Calculated properties

1. low-density non-crystalline InGaZnO₄ (mass density 5.53 g/cm³), O atom (neighbours Ga at 1.87 Å (which has 4 O), Zn at 2.01 Å (4 O), In at 2.14 Å (5 O), In at 2.43 Å (5 O)), defect-free quenched configuration #4, spectral broadening 1 eV, measured ZnO peak used as the energy calibration standard: r²SCAN with half a core hole (remark: not checked against measurements; a learned potential made the glass) σ_peak (O K-edge absorption, 1st of 2 peaks) 1.17 Mb, σ_abs at O K-edge peak 2 of 2 1.02 Mb